compound & functional & remark & result \\
\hline
R3m MoS2(0001) on Pnnm FeSe2(001) & r2SCAN+rVV10 with HSE06 band edges & - & band offset VBM(film) − VBM(substrate) -0.08 eV; band offset CBM(film) − CBM(substrate) -0.22 eV \\
AgInTe$_2$(001) deposited on InSb(100), fit 2 & r2SCAN+rVV10 with HSE06 band edges & not checked against measurements & band offset VBM(film) − VBM(substrate) -0.17 eV \\